Computed values

GaF3(01-12) with one added GaF3 unit, reaction Ga* + 3 F* + 2 Si(CH3)3(OCH3)(g) → GaF(OCH3)2(g) + 2 SiF(CH3)3(g) at the added Ga atom (originally bonded to 6 F), 2.01 nm² cell by rev-vdW-DF2//r2SCAN+rVV10 (remark: r2SCAN+rVV10 missed its lab check on which materials etch) → overall reaction energy per atom removed 1.57 eV
amorphous ZrF<sub>4</sub> (a-ZrF<sub>4</sub>), reaction Zr* + 4 F* + CH3OH(g) → Zr vacancy + ZrF3(OCH3)(g) + HF(g) at a top Zr atom (originally bonded to 6 F), lateral cell area of 1.39 nm² by r2SCAN+rVV10 (remark: this method missed its lab check on which materials etch; one site of one small amorphous model) → overall reaction energy per atom removed 3.35 eV
F-covered monoclinic ZrO<sub>2</sub>(-111), 18.0 F atoms/nm², reaction Zr* + 4 F* + Hacac(g) → Zr vacancy + ZrF3(acac)(g) + HF(g) at a top Zr atom (originally bonded to 6 F; already out on the surface, 6.4 Å from its lattice site), with surface reconstruction, 1.33 nm² surface cell by RPBE//r2SCAN+rVV10 (remark: r2SCAN+rVV10 missed its lab check on which materials etch; the surface has many rebuilt forms, and lower ones may exist; the surface is metastable, as it has a lower form) → overall reaction energy per atom removed 1.01 eV
NiF2(110), reaction Ni* + 2 F* + 2 PMe3(g) → Ni vacancy + NiF2(PMe3)2(g) at a top Ni atom (originally bonded to 5 F), 1.20 nm² cell by r2SCAN+rVV10 (remark: not checked against measurements) → overall reaction energy per atom removed 2.45 eV